DFT results

Nb2CuCS2 (space group P3m1), (11-20) surface, 10.0 Å film by DFT (LDA) (remark: doubtful: it includes the strain energy of another functional's geometry) → specific surface energy 1.85 J/m^2
Ca2ZnNAs (space group P2_1/m), (010)-oriented surface, 5.7 Å thick film by PET-OMAD-S+D3(BJ) (machine-learned potential) → specific surface energy 1.44 J/m^2
Ag8In3 (space group C2/m), (100)-oriented surface, 9.0 Å thick film by DFT (LDA) (remark: doubtful: it includes the strain energy of another functional's geometry) → specific surface energy 1.35 J/m^2
In2Al2BAs5 (space group R3m), (11-20)-oriented surface, 4.0 Å thick film by HISS (remark: doubtful: it includes the strain energy of another functional's geometry) → specific surface energy 0.41 J/m^2
LiBi (space group P4/mmm), (110) surface, 11.8 Å film by DFT-PBEsol (remark: doubtful) → specific surface energy 0.43 J/m^2
ordered Hf0.5Ti0.5TaGe (space group I4mm), (100)-oriented surface, 3.8 Å thick film by PET-OMat-S (machine-learned potential) → specific surface energy 2.03 J/m^2
Mg3RhAg2 (space group P-3m1), (10-10)-oriented surface, 3.9 Å thick film by DFT-PBEsol → specific surface energy 1.15 J/m^2
BaYAg2 (space group P4/mmm), (110)-oriented surface, 5.3 Å thick film by MS-PBEl (remark: doubtful: it includes the strain energy of another functional's geometry) → specific surface energy 0.60 J/m^2
PtAu3 (space group P-6m2), (11-20)-oriented surface, 7.0 Å thick film by DFT-r2SCAN → specific surface energy 1.27 J/m^2
Sc2SiSe (space group Cmcm), (010)-oriented surface, 10.4 Å thick film by SevenNet-0 (machine-learned potential) → specific surface energy 0.44 J/m^2
V2FeGa (space group Ama2), (110)-oriented surface, 9.3 Å thick film by DFT (LDA) (remark: doubtful: it includes the strain energy of another functional's geometry) → specific surface energy 2.93 J/m^2
ordered FeGa0.2Al0.8 (space group P4/mmm), (110)-oriented surface, 6.0 Å thick film by DFT-HSE06 (remark: doubtful: it includes the strain energy of another functional's geometry) → specific surface energy 0.81 J/m^2
ordered In0.8Al0.2As0.4Sb0.6 (space group Imm2), (100)-oriented surface, 6.6 Å thick film by DFT-r2SCAN → specific surface energy 0.54 J/m^2
Ca4Ag2ZnGa (space group R-3m), (11-20)-oriented surface, 12.8 Å thick film by DFT-r2SCAN → specific surface energy 0.73 J/m^2
TiTaNbIr (space group F-43m), (110)-oriented surface, 6.7 Å thick film by DFT (LDA) (remark: doubtful: it includes the strain energy of another functional's geometry) → specific surface energy 3.02 J/m^2
Ga3AlSeTe5 (space group Cm), (010) surface, 8.3 Å film by DFT-r2SCAN → specific surface energy 0.29 J/m^2
NbVO5 (space group P2_1/m), (010)-oriented surface, 3.7 Å thick film by vdW-DF (remark: doubtful: it includes the strain energy of another functional's geometry) → specific surface energy 0.59 J/m^2
CaAg3In (space group I4mm), (100) surface, 8.2 Å film by HISS+SOC (remark: doubtful: it includes the strain energy of another functional's geometry) → specific surface energy 0.74 J/m^2
MgNbRuAl (space group F-43m), (110)-oriented surface, 8.8 Å thick film by WC (remark: doubtful: it includes the strain energy of another functional's geometry) → specific surface energy 2.06 J/m^2
Co5Pd3 (space group R3m), (11-20) surface, 5.2 Å film by DFT-PBEsol → specific surface energy 2.17 J/m^2
Pb2Ti3O8 (space group C2/m), (110)-oriented surface, 5.3 Å thick film by DFT-r2SCAN → specific surface energy 0.70 J/m^2
ordered Cs0.2K0.8H (space group C2/m), (010)-oriented surface, 8.1 Å thick film by DFT-PBEsol → specific surface energy 0.28 J/m^2
Sc3Ga (space group P6_3/mmc), (10-10)-oriented surface, 10.7 Å thick film by vdW-DF (remark: doubtful: it includes the strain energy of another functional's geometry) → specific surface energy 1.40 J/m^2
AgMnBr3 (space group C2/m), (010)-oriented surface, 12.2 Å thick film by DFT-PBEsol → specific surface energy 0.14 J/m^2